Calculated properties

intermetallic Y5Rh5Ga (space group Cmcm); DFT (r2SCAN); ρ × λ (worst axis): 48.9 ×10⁻¹⁶ Ω m²
Sr2PdGa3Ge4 (strontium palladium gallium germanide) (space group P-4m2); DFT (r2SCAN); ρ × λ (worst axis): 142 ×10⁻¹⁶ Ω m²
Cu2Fe3Ti(PO4)6 (space group P1); r2SCAN+U; ρ × λ (worst axis): 545 ×10⁻¹⁶ Ω m²; spin polarization of the current: 20 %
Y2MgSn2 (space group P4/mbm); DFT (r2SCAN); ρ × λ (worst axis): 41.3 ×10⁻¹⁶ Ω m²
In2Ga3Sn (space group C2/c); DFT (r2SCAN); ρ × λ (worst axis): 11.0 ×10⁻¹⁶ Ω m²
intermetallic CaAg4ZnGa2 (space group R-3m); DFT (r2SCAN); ρ × λ (worst axis): 18.8 ×10⁻¹⁶ Ω m²
intermetallic La2Ru2In (space group C2/c); DFT (r2SCAN); ρ × λ (worst axis): 63.5 ×10⁻¹⁶ Ω m²
Cu14AuGe (copper gold germanide) (space group Amm2); DFT (r2SCAN); ρ × λ (worst axis): 11.0 ×10⁻¹⁶ Ω m²
intermetallic PdPt4Ag4 (space group I4/mmm); DFT (r2SCAN); ρ × λ (worst axis): 10.9 ×10⁻¹⁶ Ω m²
intermetallic HfCoNiPt (space group Pmmm); DFT (r2SCAN); ρ × λ (worst axis): 33.6 ×10⁻¹⁶ Ω m²; spin polarization of the current: -20 %
MgNi6Sn6 (space group P6/mmm); DFT (r2SCAN); ρ × λ (worst axis): 20.6 ×10⁻¹⁶ Ω m²
YSc5S6 (space group C2/m); DFT (r2SCAN); ρ × λ (worst axis): 11.0 ×10⁻¹⁶ Ω m²